First-principles data

When orthorhombic Co4Zn3Ge3 (C222) is calculated with r2SCAN, the net magnetic moment is 0.11 μB per atom. We ran r2SCAN on tetragonal Ba2CdAs2 (I4/mmm) and found that its net magnetic moment is 0.00 μB per atom.